When Ca2ZrPbO6 [R3] is calculated with DFT-r2SCAN, the static dielectric constant ε0 is 17.9. We ran PET-OMat-S (machine-learned potential) on AlWNbTi [P4mm] and found that its heat of formation is -0.23 eV atom⁻¹. We ran DFT-HSE06 on the neutral Va_Co defect in Al3Co2Ru [P4/mmm] (24-atom supercell) and found that its electronic DOS in a window of about ±0.4 eV centered on the Fermi energy is 0.262 states/eV per atom. We ran WC on the neutral Va_Sr defect in SrGe2 [R-3m] (24-atom cell, Ge-rich growth conditions) (remark: doubtful: it includes the strain energy of another functional's geometry) and found that its defect formation enthalpy ΔHf is 1.36 eV.